Calculated properties

| compound | symmetry | system | theory | mean outward shift of the defect site's first shell of neighbours [Å] | largest shift of a host atom [Å] |
|---|---|---|---|---|---|
| monoclinic PdPtSe4 | P2/m, #10 | neutral Pd-on-Se antisite (Pd_Se) (next to 2 Pd and 1 Pt), 24-atom cell | rVV10 | -0.039 | 0.468 |
| minium (Pb3O4) | - | neutral O vacancy (V_O) (site 1 of 2), 28-atom cell | DFT-PBEsol | 0.059 | 0.389 |
| tetragonal NbTaTiC3 | I4mm, #107 | neutral Ti vacancy (V_Ti), 30-atom cell | DFT (r2SCAN) | 0.071 | 0.080 |
| rhombohedral ordered Ga0.6Al0.4As | R3m, #160 | neutral Ga vacancy (V_Ga) (site 3 of 3), 40-atom cell | DFT-PBEsol | -0.224 | 0.300 |
| trigonal ScGe2SbTe5 | P3m1, #156 | neutral Ge-on-Te antisite (Ge_Te) (next to 6 Ge), 36-atom cell | rev-vdW-DF2 | -0.241 | 0.277 |
| monoclinic ordered CdMo0.5W0.5O4 | P2, #3 | neutral O vacancy (V_O) (site 1 of 4), 24-atom cell | DFT (r2SCAN) | -0.189 | 0.759 |
| monoclinic Al2TaTi | C2/m, #12 | neutral Al vacancy (V_Al) (next to 4 Al, 5 Ta and 3 Ti), 36-atom cell | DFT (r2SCAN) | -0.015 | 0.067 |
| trigonal Na3Cl2I | P-3m1, #164 | neutral Na vacancy (V_Na) (next to 3 Cl and 3 I), 24-atom cell | DFT-PBE | 0.060 | 0.159 |
| Al4TeSe2S | P3m1 | neutral Se-on-S antisite, 32-atom cell | PBE+D3(BJ) | 0.065 | 0.065 |
| monoclinic SnPS3 | Pc, #7 | neutral P-on-S antisite (P_S) (site 1 of 6), 40-atom cell | rVV10 | 0.012 | 0.212 |
| Ta2NbSi6 | C222 | neutral Ta vacancy, 36-atom cell | DFT-PBEsol | -0.091 | 0.172 |
| tetragonal ordered Mg0.5Zn0.5O | P-4m2, #115 | neutral Zn vacancy (V_Zn), 32-atom cell | DFT-PBEsol | 0.241 | 0.245 |
| orthorhombic Ti3NbSi4 | Pmmm, #47 | neutral Nb-on-Ti antisite (Nb_Ti) (next to 8 Si and 4 Ti), 32-atom cell | DFT (r2SCAN) | 0.025 | 0.045 |
| trigonal Se | P3221 | neutral Se vacancy, 27-atom cell | PBE+D3(BJ) | -0.230 | 0.253 |
| cubic SnRbCsI6 | F-43m, #216 | neutral Cs-on-Rb antisite (Cs_Rb), 36-atom cell | DFT-PBEsol | 0.021 | 0.021 |
| TaNb5C6 | P-6 | neutral Nb vacancy (site 1 of 4), 36-atom cell | DFT-PBEsol | 0.487 | 0.487 |